{"formula": "intermetallic Sc2TcZn", "sg": "P4/mmm", "xc": "r²SCAN", "phonon-limited resistivity at 300 K along the best direction [μΩ cm]": 24.30, "ratio of the highest to the lowest resistivity by direction": 1.34, "phonon-limited resistivity at 77 K by Ziman's formula in r2SCAN [μΩ cm]": 5.12, "rise of the phonon-limited resistivity with temperature at 300 K in r2SCAN [% per K]": 0.357, "Drude lifetime of the electrons at 300 K in r2SCAN [fs]": 5.9, "plasma energy in r2SCAN [eV]": 5.33}
{"formula": "CeRhSb", "sg": "P63mc", "xc": "r²SCAN", "magnetic moment [μB per atom]": 0.00}